DFT results

Formula  Space group  Theory  Result
Ce2PuSb2N2  C2/m  r²SCAN  electron density-of-states effective mass 13 m_0; CB effective density of states at room temperature 1.2e+21 per cm³; E(next same-spin CB) − E(lowest CB) 0.00 eV; effective mass (holes) 2.6 m_0; hole DOS mass mdh 6.7 m_0; effective density of states in the valence band at room temperature 4.3e+20 per cm³
rhombohedral BaMg3(CO3)4  R32  r²SCAN  electron density-of-states effective mass 3.7 m_0; CB effective density of states at room temperature 1.8e+20 per cm³; energy separation to the next conduction band 0.10 eV; effective mass (holes) 12 m_0; hole DOS mass mdh 8.9 m_0; effective density of states in the valence band at room temperature 6.7e+20 per cm³
rhombohedral Ac2SnI2  R-3m  r2SCAN+rVV10  electron density-of-states effective mass 1.8 m_0; CB effective density of states at room temperature 5.8e+19 per cm³; energy separation to the next conduction band 1.57 eV; effective mass (holes) 1.6 m_0; hole DOS mass mdh 3.8 m_0; effective density of states in the valence band at room temperature 1.9e+20 per cm³
C13H11Cl2N2Sb  P21/m  r2SCAN+rVV10  electron density-of-states effective mass 3.9 m_0; CB effective density of states at room temperature 1.9e+20 per cm³; energy separation to the next conduction band 0.02 eV; effective mass (holes) 7.7 m_0; hole DOS mass mdh 8.9 m_0; effective density of states in the valence band at room temperature 6.7e+20 per cm³
rhombohedral Cs3NbTeS3  R3m  r2SCAN+rVV10  electron density-of-states effective mass 2.2 m_0; CB effective density of states at room temperature 8.2e+19 per cm³; energy separation to the next conduction band 0.00 eV; effective mass (holes) 22 m_0; hole DOS mass mdh 24 m_0; effective density of states in the valence band at room temperature 3e+21 per cm³
triclinic RbFeSi3O8  P-1  r2SCAN+U  electron density-of-states effective mass 25 m_0; CB effective density of states at room temperature 3.2e+21 per cm³; E(next same-spin CB) − E(lowest CB) 0.05 eV; effective mass (holes) 11 m_0; hole DOS mass mdh 11 m_0; effective density of states in the valence band at room temperature 8.7e+20 per cm³
La3YFe4O12  Pm  r2SCAN+U  electron density-of-states effective mass 10 m_0; CB effective density of states at room temperature 8.5e+20 per cm³; E(next same-spin CB) − E(lowest CB) 0.01 eV; effective mass (holes) 1.5 m_0; hole DOS mass mdh 1.8 m_0; effective density of states in the valence band at room temperature 6e+19 per cm³
monoclinic Cu3Zn(P2O7)2  P21/c  r²SCAN  electron density-of-states effective mass 19 m_0; CB effective density of states at room temperature 2.1e+21 per cm³; E(next same-spin CB) − E(lowest CB) 0.00 eV; hole DOS mass mdh 24 m_0; effective density of states in the valence band at room temperature 3e+21 per cm³; E(VB) − E(VB−1) in the spin channel of the valence-band maximum 0.00 eV
monoclinic AgNi3(HPO4)2(PO4)  C2/c  r2SCAN+U  electron density-of-states effective mass 13 m_0; CB effective density of states at room temperature 1.2e+21 per cm³; E(next same-spin CB) − E(lowest CB) 0.00 eV; separation between Ec↑ and Ec↓ 0.35 eV; effective mass (holes) 13 m_0; hole DOS mass mdh 8.2 m_0
rhombohedral HgHfSe2  R-3m  r2SCAN+rVV10  electron density-of-states effective mass 1.0 m_0; CB effective density of states at room temperature 2.6e+19 per cm³; energy separation to the next conduction band 1.96 eV; effective mass (holes) 0.33 m_0; hole DOS mass mdh 1.2 m_0; effective density of states in the valence band at room temperature 3.3e+19 per cm³
C9H18N2O3S  P-1  r2SCAN+rVV10  electron density-of-states effective mass 3.2 m_0; CB effective density of states at room temperature 1.4e+20 per cm³; energy separation to the next conduction band 0.17 eV; effective mass (holes) 37 m_0; hole DOS mass mdh 19 m_0; effective density of states in the valence band at room temperature 2.1e+21 per cm³
KTaCl6  C2/c  r2SCAN+rVV10  electron density-of-states effective mass 3.4 m_0; CB effective density of states at room temperature 1.6e+20 per cm³; energy separation to the next conduction band 0.00 eV; effective mass (holes) 5.4 m_0; hole DOS mass mdh 14 m_0; effective density of states in the valence band at room temperature 1.2e+21 per cm³
monoclinic TlBSe3  Cc  r²SCAN  electron density-of-states effective mass 0.68 m_0; CB effective density of states at room temperature 1.4e+19 per cm³; energy separation to the next conduction band 0.73 eV; effective mass (holes) 1.2 m_0; hole DOS mass mdh 1.5 m_0; effective density of states in the valence band at room temperature 4.4e+19 per cm³
Li3BaSb2  C2/m  r2SCAN+rVV10  electron density-of-states effective mass 1.4 m_0; CB effective density of states at room temperature 4e+19 per cm³; energy separation to the next conduction band 1.37 eV; effective mass (holes) 0.50 m_0; hole DOS mass mdh 1.0 m_0; effective density of states in the valence band at room temperature 2.6e+19 per cm³
orthorhombic RbNpWO6  Imma  r²SCAN  electron density-of-states effective mass 1.6 m_0; CB effective density of states at room temperature 5.2e+19 per cm³; E(next same-spin CB) − E(lowest CB) 0.01 eV; separation between Ec↑ and Ec↓ 0.41 eV; effective mass (holes) 2.1 m_0; hole DOS mass mdh 1.2 m_0
orthorhombic KZnPuTe3  Cmcm  r2SCAN+rVV10  electron density-of-states effective mass 4.9 m_0; CB effective density of states at room temperature 2.7e+20 per cm³; E(next same-spin CB) − E(lowest CB) 0.02 eV; separation between Ec↑ and Ec↓ 1.09 eV; effective mass (holes) 0.50 m_0; hole DOS mass mdh 0.42 m_0